{"formula": "Th2Al8La5SrO24", "sg": "P-4m2", "xc": "r2SCAN meta-GGA", "mean atomic volume [Å³/atom]": 10.9}
{"formula": "SnNb2Ta (001) surface", "sg": "P4/nmm", "xc": "r2SCAN+rVV10", "specific surface energy [J/m²]": 0.80}
{"formula": "Mo3Sb2O12", "sg": "Pbcn", "case": "(010) surface", "xc": "r2SCAN meta-GGA", "specific surface energy [J/m²]": 0.14}
{"formula": "WNbCsO5F2", "sg": "P1", "xc": "r2SCAN+rVV10", "enthalpy of formation [eV/atom]": -2.83}
{"formula": "W12C12H", "sg": "P-6m2", "xc": "r2SCAN meta-GGA", "enthalpy of formation [eV/atom]": -0.14}
{"formula": "MoTa4C5", "sg": "P63/mmc", "xc": "r2SCAN meta-GGA", "mean atomic volume [Å³/atom]": 10.9}
{"formula": "In4Tl3KTe8 (100) surface", "sg": "P422", "xc": "r2SCAN+rVV10", "specific surface energy [J/m²]": 0.31}
{"formula": "Sr3Zn2As2S2", "sg": "R-3m", "xc": "r2SCAN+rVV10", "net spin moment [μB/atom]": 0.00}
{"formula": "Ba4Nb6O13", "sg": "I4/mmm", "xc": "r2SCAN meta-GGA", "mean specific surface energy of the Wulff polyhedron [J/m²]": 0.82, "largest {hkl} Wulff area fraction [%]": 56, "flatness of the crystal's equilibrium form": 2.59, "elongation of the equilibrium morphology": 1, "ΔEf (5 nm particle) [eV/atom]": -2.765}
{"formula": "ZnAg15SiP15N32", "sg": "P1", "xc": "r2SCANh", "theoretical density [g/cc]": 6.23}
{"formula": "BeGeN2", "sg": "Pbam", "xc": "HSE06 hybrid DFT", "smallest HSE06 direct gap between the first and second conduction bands near the band edge (up to 5 eV) [eV]": 1.32}
{"formula": "In2BiP", "sg": "I-42d", "case": "(102) surface", "xc": "r2SCAN+rVV10", "specific surface energy [J/m²]": 0.58}